DFT results

formula  case  functional  remark  result
bare W(110) surface  reaction Hf(MeCp)2Me2 → C14H19Hf* + H* (by C-H scission; Hf(MeCp)2Me2 = dimethylbis(methylcyclopentadienyl)hafnium) at a full inhibitor layer of aniline (bound by aniline → C6H6N* + ½ H2; 2.7 per nm²), less one molecule per cell,, 1.48 nm² cell  rev-vdW-DF2//r²SCAN+rVV10  not checked against measurements  transition-state energy referenced to the reactants at infinite separation -0.41 eV; activation barrier from the adsorbed state 0.60 eV; TS energy on the inhibited surface relative to that on the uninhibited surface, each at its best site 1.65 eV; ΔE_rxn (separated reactants → adsorbed products) -1.40 eV
amorphous SiO2 with 4.1 OH per 100 Å² of surface  reaction [C2H3O2]* + CoCp(CO)2 → [C2H3O2]Co(C5H5)(CO)* + CO (CoCp(CO)2 = dicarbonyl(cyclopentadienyl)cobalt) at a full inhibitor layer of acetic acid (bound by AcOH + OH* → C2H3O2* + H2O; 3.4 per nm²), less one molecule per cell,, 1.45 nm² cell  rev-vdW-DF2//r²SCAN+rVV10  not checked against measurements; an unconfirmed saddle; one patch of a glass that a learned potential made; the slab has a lower form  transition-state energy referenced to the reactants at infinite separation 1.38 eV; activation barrier from the adsorbed state 2.00 eV
bare Cu(111) surface  reaction Ru(tmm)(CO)3 → Ru(tmm)(CO)2* + CO* (Ru(tmm)(CO)3 = tricarbonyl(trimethylenemethane)ruthenium) at a full inhibitor layer of 1,3-diisopropylimidazol-2-ylidene (bound by IiPr → IiPr*; 1.3 per nm²), less one molecule per cell,, 1.48 nm² cell  rev-vdW-DF2//r²SCAN+rVV10  not checked against measurements  transition-state energy referenced to the reactants at infinite separation -0.19 eV; activation barrier from the adsorbed state 0.31 eV; TS energy on the inhibited surface relative to that on the uninhibited surface, each at its best site -0.14 eV; ΔE_rxn (separated reactants → adsorbed products) -1.21 eV
bare Ru(0001) surface  reaction Ru(EtCp)2 → C14H17Ru* + H* (by C-H scission; Ru(EtCp)2 = bis(ethylcyclopentadienyl)ruthenium) at a full inhibitor layer of (dimethylamino)dimethyl(octyl)silane (bound by SiMe2(nOct)(NMe2) → SiC12H28N* + ½ H2; 1.9 per nm²), less one molecule per cell,, 1.57 nm² cell  rev-vdW-DF2//r²SCAN+rVV10  not checked against measurements; the reference layer relaxed to a lower form  transition-state energy referenced to the reactants at infinite separation -0.02 eV; activation barrier from the adsorbed state 1.04 eV; TS energy on the inhibited surface relative to that on the uninhibited surface, each at its best site 1.82 eV; ΔE_rxn (separated reactants → adsorbed products) -0.85 eV
hydroxylated monoclinic HfO2(-111), with 2.3 terminal OH and 2.3 bridging OH per nm²  reaction O-H* + Hf(NMe2)4 → O-Hf(NMe2)3* + HNMe2 (Hf(NMe2)4 = tetrakis(dimethylamido)hafnium) at a full inhibitor layer of aniline (bound by aniline + OH* → C6H6N* + H2O; 4.6 per nm²), less one molecule per cell,, 1.31 nm² cell  optB88-vdW//r²SCAN+rVV10  not checked against measurements; a higher saddle may lie on the way; from a constrained structure, not a true saddle  transition-state energy referenced to the reactants at infinite separation 2.63 eV; activation barrier from the adsorbed state 3.58 eV; TS energy on the inhibited surface relative to that on the uninhibited surface, each at its best site 5.12 eV
Ru(0001) surface covered by disordered RuO2 with 3.8 OH/nm² (Ru native-oxide model)  reaction Hf(NMe2)4 → C8H23HfN4* + H* (by C-H scission; Hf(NMe2)4 = tetrakis(dimethylamido)hafnium) at a full inhibitor layer of butanethiol (bound by BuSH + OH* → C4H9S* + H2O; 3.8 per nm²), less one molecule per cell,, 1.57 nm² cell  rev-vdW-DF2//r²SCAN+rVV10  not checked against measurements; an unconfirmed saddle; its electronic state is in doubt; one patch of a glass that a learned potential made; the reference layer relaxed to a lower form  transition-state energy referenced to the reactants at infinite separation 0.47 eV; TS energy on the inhibited surface relative to that on the uninhibited surface, each at its best site 2.03 eV
amorphous Si3N4 with F and NH surface densities of 4.3 and 4.3 nm⁻², respectively  reaction N-H* + Mo(PhEt)2 → N-Mo(PhEt)(PhEt·H)* (Mo(PhEt)2 = bis(ethylbenzene)molybdenum), 1.16 nm² cell  rev-vdW-DF2//r²SCAN+rVV10  r2SCAN+rVV10 missed its lab check on barriers; a lower path may exist; a structure isn't fully relaxed; its edge-sharing tetrahedra may be unusually reactive; one patch of a glass that a learned potential made; the slab has a lower form  transition-state energy referenced to the reactants at infinite separation 1.18 eV
clean TiN(100)  reaction Ru(EtCp)(NC4H4) → Ru(EtCp)* + NC4H4* (Ru(EtCp)(NC4H4) = (ethylcyclopentadienyl)(pyrrolyl)ruthenium) at a full inhibitor layer of acetic acid (bound by AcOH → C2H3O2* + ½ H2; 5.6 per nm²), 1.78 nm² cell  r²SCAN+rVV10  not checked against measurements; a surface atom is drawn up, over an unknown barrier; from a constrained structure, not a true saddle; its electronic state is in doubt; the inhibitors move aside, over an unknown barrier  transition-state energy referenced to the reactants at infinite separation 5.34 eV; activation barrier from the adsorbed state 5.94 eV; TS energy on the inhibited surface relative to that on the uninhibited surface, each at its best site 5.88 eV
hydroxylated rutile-type SnO2(110) with 4.7 μ1-OH and 4.7 μ2-OH per nm²  reaction O-H* + HfCl4 → O-HfCl3* + HCl at a full inhibitor layer of (dimethylamino)trimethylsilane (bound by SiMe3(NMe2) + H* → SiC3H9* + C2H7N; 2.3 per nm²), 1.29 nm² cell  HSE06-D3(BJ)//r²SCAN+rVV10  not checked against measurements; from a constrained structure, not a true saddle; sensitive to the slab's thickness  transition-state energy referenced to the reactants at infinite separation 1.19 eV; activation barrier from the adsorbed state 1.61 eV; TS energy on the inhibited surface relative to that on the uninhibited surface, each at its best site 2.46 eV
clean NiAl(110)  reaction HfCl4 → HfCl3* + Cl* at a full inhibitor layer of butanethiol (bound by BuSH → C4H9S* + ½ H2; 6.5 per nm²), 0.92 nm² cell  optB88-vdW//r²SCAN+rVV10  not checked against measurements; an inhibitor lifts off the surface, over an unknown barrier; from a constrained structure, not a true saddle; includes a rearrangement of the surface; its electronic state is in doubt; the inhibitors move aside, over an unknown barrier  transition-state energy referenced to the reactants at infinite separation 2.52 eV; activation barrier from the adsorbed state 2.98 eV; TS energy on the inhibited surface relative to that on the uninhibited surface, each at its best site 3.51 eV
Cu2O(100) with 5.6 bridging OH per nm² (a model of copper's native oxide)  reaction Ru(cymene)(chd) → C16H21Ru* + H* (by C-H scission, and then H2O leaves to the gas, taking the surface's OH with it; Ru(cymene)(chd) = (1,3-cyclohexadiene)(p-cymene)ruthenium), 1.43 nm² cell  optB88-vdW//r²SCAN+rVV10  r2SCAN+rVV10 missed its lab check on barriers; a lower path may exist  transition-state energy referenced to the reactants at infinite separation 0.27 eV
pristine amorphous Al2O3  reaction Ru(tmm)(CO)3 → Ru(tmm)(CO)2* + CO (Ru(tmm)(CO)3 = tricarbonyl(trimethylenemethane)ruthenium) at a full inhibitor layer of aniline (bound by aniline → C6H6N* + H*; 2.7 per nm²), less one molecule per cell,, 1.11 nm² cell  r²SCAN+rVV10  not checked against measurements; an unconfirmed saddle; one patch of a glass that a learned potential made  transition-state energy referenced to the reactants at infinite separation 1.09 eV; activation barrier from the adsorbed state 2.07 eV; TS energy on the inhibited surface relative to that on the uninhibited surface, each at its best site 1.07 eV